crystal & case & method & remark & reaction energy (each species adsorbed separately) [eV] \\
\hline
the reaction N2H4* → 2 NH2* on Mo(110) precovered with 2.7 N(CH3)2 per nm² & 1.12 nm² cell & RPBE//rev-vdW-DF2 & not checked against measurements & -2.94 \\